DFT results

[HSE06] YPtAuAg in #119, uniaxial [001] strain of +1%: calculated band gap = 0.00 eV
[PBEsol] Mg2VTaN4 in P2/m: longitudinal speed of sound in a polycrystal = 7.676 km/s, transverse speed of sound in a polycrystal = 4.691 km/s, elastic Debye temperature = 721.3 K
[HSE06] ordered HgS₀.₇₅Se₀.₂₅ in #25: formation energy = -0.26 eV per atom
[r²SCAN] KNaAu2Te2 in P-3m1: formation energy = -0.70 eV per atom
[PET-OMat-S (machine-learned potential)] Al7N2P4As in R3m: lowest optical phonon at the zone centre (negative if imaginary) = 49.23 cm⁻¹
[GFN1-xTB (tight binding)] Ga₃AlBAs₅ in #160 (remark: without LO-TO splitting): highest zone-center phonon frequency = 601 cm⁻¹
[RS-DDH] Y₂Se₂Te in #71: calculated band gap = 2.35 eV
[r²SCAN] B₄N₂AsP in #6: density = 4.046 g/cm³, mean distance to the nearest neighbour = 1.694 Å, lattice constant a = 4.818 Å, lattice constant b = 2.932 Å, lattice constant c = 5.146 Å, β of the conventional cell = 90.02 °
[EV93] Ga2Al3As4Sb in R3m: calculated smallest direct gap = 0.623 eV
[r²SCAN] MnRe₃Ga₄Si₄ in #107 (remark: doubtful: the gap is so narrow that the bands may be inverted): mean electron effective mass = 0.66 electron masses
[MEAM (force field)] Si7C in Pmm2, -2.4% uniaxial strain along [100], other dimensions held: energy relative to the unstrained cell = 6.322 meV/atom, uniaxial stress, positive in tension = -4.830 GPa
[PET-OMat-S (machine-learned potential)] ZnTe, uniaxial [111] strain of +0.5%: energy relative to the unstrained cell = 0.166 meV/atom, uniaxial stress, positive in tension = 0.339 GPa